Calculated properties

Calculations on orthorhombic In2S4Sn (No. 62) with r2SCAN shifted to the HSE06 gap yield a computed blueshift of the absorption onset from the bandgap of 0.64 eV, a direct absorption onset at α = 10 μm⁻¹ of 2.31 eV, a direct absorption coefficient at 589 nm of 2.2 per μm and an ideal PCE at 0.5 μm absorber thickness (direct transitions only) of 17.4 %.
Calculations on orthorhombic AgCu2La6 (No. 71) with r2SCAN yield a product of resistivity and electron mean free path along the least favourable axis of 34.0 ×10⁻¹⁶ Ω m².
Calculations on ScPdPtIn (F-43m) with r2SCAN yield an absorption cross section per particle volume (C_abs/V) for a small sphere immersed in water, 400 to 700 nm of 25 μm²/μm³ and an absorption cross section per particle volume (C_abs/V) for a small sphere immersed in water, 700 to 1350 nm of 5.1 μm²/μm³.
Calculations on CdIn2NpCl8 (P2/m) with HSE06 yield a computed Eg^dir of 1.76 eV.